Computed values

rhombohedral Pb2Cd2S3Te (space group R3m, rhombohedral)
functional: hybrid DFT (HSE06)
calculated Eg^dir: 1.717 eV

trigonal SiSb4Se7 (space group P-3m1, trigonal)
functional: r²SCAN+rVV10
formation energy: -0.20 eV per atom